amorphous InGaZnO4 of low density (5.53 g/cm³), Zn atom (bonded to 4 O; to 5 O without the defect; 2.61 Å from the defect) at an O vacancy holding one H (charge +1; as H on metal; the missing O was bonded to 1 In, 1 Ga and 2 Zn; nearest metals Ga at 1.9 Å, Zn at 2.0 Å, In at 2.3 Å, Zn at 2.6 Å and Ga at 3.5 Å) by HSE06 on r2SCAN geometries (remark: such values missed their lab check; a learned potential made the glass) → quadrupole coupling C_Q of ⁶⁷Zn -8.8 MHz